Computed values

## hexagonal Hf₄AsGaN₂ (space group P6̄m2)
PET-MAD-S 1.6 (machine-learned potential) results
c44: 140.2 GPa
Poisson's ratio (Voigt–Reuss–Hill average): 0.209
longitudinal sound velocity vl (polycrystalline): 5.056 km s⁻¹
aggregate shear-wave velocity VS: 3.066 km s⁻¹
Debye temperature (elastic): 405.6 K